DFT results

When NiCu2AgAl (Pm) is calculated with r2SCAN, the density of states within about 0.4 eV of the Fermi level is 0.542 states/eV per atom, the spin polarisation near the Fermi level is -32.31 %, the largest spin moment on one atom is 0.460 μB and the energy of mixing from NiCu3Al and NiAg3Al in the R3m structure is 49.61 meV/atom.